Calculated properties

compound & case & theory & remark & lowest of three vibrational eigenfrequencies with only the O atom free to move [cm^-1] & intermediate frequency among the three frozen-host vibrational modes of the oxygen atom [cm^-1] & O vibrational frequency (highest of three modes, frozen lattice) [cm^-1] \\
\hline
O in a subsurface interstitial site of stepped Rh(211) & the most weakly bound atom of an adsorbed layer of 9.9 O atoms/nm² (7 per cell), with the others left on the surface, most stable site up to 2.15 Å deep & rev-vdW-DF2 & metastable, as a structure with another adatom moved lies lower & 412 & 460 & 621 \\